Computed values

compound, space group, functional, DMC correction to the cohesive energy [eV/atom]
Cs2TeO3, "P-3m1, No. 164", "diffusion Monte Carlo on cohesion (with LDA's fixed nodes, against r²SCAN)", -0.12
Cs2BaI4, "I-42d, No. 122", "diffusion Monte Carlo on cohesion (with LDA's fixed nodes, against r²SCAN)", 0.14
anti-Ruddlesden–Popper Ca4As2O, -, "diffusion Monte Carlo on cohesion (with LDA's fixed nodes, against r²SCAN+rVV10)", -0.35
Mg5SeS4, "I4/mmm, No. 139", "diffusion Monte Carlo on cohesion (with LDA's fixed nodes, against r²SCAN)", -0.06
alpha-TeO2, "P41212, No. 92", "diffusion Monte Carlo on cohesion (with LDA's fixed nodes, against r²SCAN+rVV10)", -0.33
Al5O3N3, "Pmm2, No. 25", "diffusion Monte Carlo on cohesion (with LDA's fixed nodes, against r²SCAN)", 0.00
ScMgCF, "P63mc, No. 186", "diffusion Monte Carlo on cohesion (with LDA's fixed nodes, against r²SCAN)", -0.15
(CO2)3(Cl2), "R-3c, No. 167", "diffusion Monte Carlo on cohesion (with LDA's fixed nodes, against r²SCAN)", -0.09